First-principles data

formula & space group & functional & remark & formation energy [eV per atom] & experimental value \\
\hline
Nb2NiAl8 & P4/mmm & PBEsol & - & -0.3 & - \\
rhombohedral Ga3BP4 & R3m & AM05 & doubtful: it includes the strain energy of another functional's geometry & -0.2 & - \\
monoclinic Co2NiGe3 & C2/m & BEEF-vdW & - & 0.0 & - \\
rhombohedral Ge3Pb3C2 & R3m & r2SCAN+SOC & - & 0.6 & - \\
hexagonal NaIF2 & P6_3/mmc & PET-MAD-S 1.6 (machine-learned potential) & - & -1.9 & - \\
CaMgPd2O6 & Amm2 & LDA & - & -1.8 & - \\
tetragonal LaPdGeN & P4/nmm & MACE-MPA-0 (machine-learned potential) & - & -1.0 & - \\
Ir2CdAl & P4/mmm & RPA@PBEsol & doubtful: it includes the strain energy of another functional's geometry & -0.4 & - \\
trigonal Sc2O2S & P-3m1 & PBEsol & - & -3.1 & Sc2O2S (hexagonal, P63/mmc): formation enthalpy = -1828 kJ/mol (298 K) \\
Rb2Ag2ThO4 & C2/m & mBEEF & doubtful: it includes the strain energy of another functional's geometry & -1.9 & - \\
trigonal KCdSbCl6 & P312 & SCAN & doubtful: it includes the strain energy of another functional's geometry & -1.4 & - \\
orthorhombic FeGa2 & Fddd & SevenNet-0 (machine-learned potential) & - & -0.1 & - \\
trigonal Ga6P3As2Sb & P3m1 & LAK & doubtful: it includes the strain energy of another functional's geometry & -0.4 & - \\
rhombohedral Cd2Mg4S5Se & R3m & LDA & - & -1.1 & - \\
tetragonal Ag2SbAlSe4 & I-4 & PET-OMat-S (machine-learned potential) & - & -0.3 & - \\
trigonal HfPtTi2S8 & P3m1 & LDA & - & -1.3 & - \\
orthorhombic Bi2TeO6 & Ccce & PBEsol & - & -1.1 & - \\
tetragonal Ti2ZnGa & I4/mmm & MACE-MPA-0 (machine-learned potential) & - & -0.4 & - \\
tetragonal BaWO4 & I4_1/amd & PBEsol & - & -2.7 & BaWO4 (I41/a): formation enthalpy = -407.7 kcal/mol (298 K) \\
cubic LuNi4Sn & F-43m & r²SCAN & - & -0.4 & - \\
tetragonal Zr4RhGa & I422 & r²SCAN & - & -0.6 & - \\
monoclinic ScTaO4 & P2_1/c & r²SCAN & - & -3.5 & - \\
trigonal CsTlTe & P3m1 & PBEsol & - & -0.6 & - \\
cubic BaWO3 & Pm-3m & HSE06 & - & -2.3 & - \\